First-principles data

transition-state theory on rev-vdW-DF2//r2SCAN+rVV10 run on OH-terminated amorphous HfO2 (6.7 OH nm⁻²), reaction HfCl4 → HfCl3* + Cl* at a full inhibitor layer of butyltrihydroxysilane (bound by Si(nBu)(OH)3 + OH* → SiC4H11O3* + H2O; 4.2 per nm²), less one molecule per cell,, 1.19 nm² cell, gas at 10 Pa (remark: not checked against measurements; from a constrained structure, not a true saddle; one patch of a glass that a learned potential made; the inhibitors move aside, over an unknown barrier; the reference layer relaxed to a lower form; the top may be a constrained point on the way into the layer; with estimated vibrations) finished: common logarithm of the forward reaction rate coefficient (per second, from the adsorbed state) at 250 °C = 4.8